CaMg6Sc in P-6m2 was studied in r2SCAN meta-GGA, where its ρ(300 K) equals 17.6 μΩ-cm. Within r2SCAN meta-GGA, 10H-SiC in P3m1 (uniaxial strain ∥ [0001]: +0.5%) is found to have a frequency of the lowest Γ-point optical mode (negative values denote imaginary frequencies) of 93.68 1/cm, a mean electronic dielectric constant ε∞ of 6.625, a direction-averaged n(0) of 2.574 and an optical anisotropy Δn (ne − no) of 0.051. Experiment gives unstrained SiC (phase not stated) a refractive index of 2.68 (average index). Experiment gives unstrained SiC (α (4H or 6H)) a size of the birefringence of 0.043 (single crystal, at 589 nm). Experiment gives unstrained SiC (α) an electronic permittivity of 6.7 (from n squared). Within HSE06 hybrid DFT, orthorhombic RbKAu2SeS in Amm2 ((001) in-plane biaxial strain of +1%, no out-of-plane cell relaxation) is found to have a computed lowest direct band-gap energy E_dir of 3.089 eV. tetragonal Mn2RuAl2Ga in I4mm was studied in GGA-PBEsol (remark: doubtful: the cell and its end members may not have kept one structure), where its mixing enthalpy with respect to P4/mmm Mn2RuAl3 and P4/mmm Mn2RuGa3 equals -5.906 meV atom⁻¹. Within PET-OMAD-S+D3(BJ) (machine-learned potential), 3R-MoSe2 in R3m (+1.5% [11-20] uniaxial strain, lateral dimensions fixed) is found to have a frequency of the lowest Γ-point optical mode (negative values denote imaginary frequencies) of 167.3 1/cm. Within MACE-MPA-0 (machine-learned potential), Ti3S in Cmcm (remark: without LO-TO splitting) is found to have a highest phonon wavenumber at q = 0 (without LO–TO splitting) of 298 1/cm. Within HISS+SOC, BeCd2Te3 in P3m1 is found to have a computed E_gap of 1.96 eV. Within MACE-MPA-0 (machine-learned potential), monoclinic Ca2SiO4 in P21/m is found to have a frequency of the lowest Γ-point optical mode (negative values denote imaginary frequencies) of -60.99 1/cm.